DFT results

| Crystal | Symmetry | System | Theory | Remark | Result |
|---|---|---|---|---|---|
| 4H-SiC | P63mc | As on Si's site next to Cl on C's site, on the hexagonal site of Si and the quasi-cubic site of C, net spin 0 μB at charge +2 and 1 μB at charge +1, in a metastable form at charge +1 | DD-r2SCAN | - | (2+/+) thermodynamic transition level above the valence band edge 2.49 eV; (2+/+) thermodynamic transition level below the conduction band edge 1.01 eV |
| cristobalite-like GeSe2 | I-42d | Ca on Ge's site | DD-RSH-CAM | - | (0/2-) thermodynamic transition level above the valence band edge 1.46 eV; (0/2-) thermodynamic transition level below the conduction band edge 1.39 eV |
| wurtzite GaN | P63mc | Ge on Ga's site next to Mn on Ga's site, net spin 3 μB at charge +2 and 4 μB at charge +1 | DFT-r2SCAN | the pair isn't bound at some charges; this method missed its lab check | (2+/+) thermodynamic transition level above the valence band edge 0.38 eV; (2+/+) thermodynamic transition level below the conduction band edge 1.99 eV |
| low quartz (SiO2) | - | nearest-neighbor Li_i–C_O pair, net spin moment: 0 μB for charge +3, 1 μB for charge +2 | DFT-HSE06 | the same atoms are lower as another defect; one charge is never the lowest (negative U); the pair isn't bound at some charges; an unsure charge correction | (3+/2+) thermodynamic transition level above the valence band edge 1.48 eV; (3+/2+) thermodynamic transition level below the conduction band edge 6.34 eV |